With PBEsol, we obtain for a neutral Ti vacancy in Ta3TiC4 in Cmmm (32-atom cell) an average DOS within approximately ±0.4 eV of the Fermi level of 0.265 states/eV per atom.
With PBEsol, we obtain for a Bi_Ti center in TiOTe in P3m1 (1/9 substitution) (remark: doubtful) an average DOS within approximately ±0.4 eV of the Fermi level of 0.445 states/eV per atom.
With PBE+D3(BJ), we obtain for a Si_As center (site 3 of 8) in As4P in Cm (1/24 substitution) an average DOS within approximately ±0.4 eV of the Fermi level of 0.161 states/eV per atom.
Calculations on a Ta_Nb center in WNbS4 in R3m (1/4 substitution) with vdW-DF-cx yield an average DOS within approximately ±0.4 eV of the Fermi level of 0.348 states/eV per atom.